First-principles data

monoclinic Hf₃S₁₀V₂ (space group C2/m, #12), 2D sheet, 1L
functional: MACE-MPA-0 (machine-learned potential)
remark: doubtful: it includes the strain energy of another functional's geometry
E_f: -1.26 eV/atom

Sc4RhAg3 (space group P4/mmm)
functional: LDA
calculated bandgap: 0.00 eV